At the B3LYP-D4/C-PCM with 12 explicit outer waters level, aqueous [Au(SO3)(H2O)]⁻ (linear, singlet, ligand bound by 1 S; ligand, in any protonation state: sulfite) shows a mean gold–ligand sulfur bond length of 2.262 Å, a mean Au–O(aqua) distance of 2.112 Å, a no. of H-bonds donated to outer H₂O of 2 and a no. of H-bonds accepted from outer H₂O of 7. At the B3LYP-D4/C-PCM with 12 explicit outer waters level, [Au(CH4N2S)2]⁺ in aqueous solution (linear, singlet, ligand bound by 2 S; ligand, in any protonation state: thiourea) shows a mean gold–ligand sulfur bond length of 2.336 Å, a no. of H-bonds donated to outer H₂O of 4 and a no. of H-bonds accepted from outer H₂O of 2.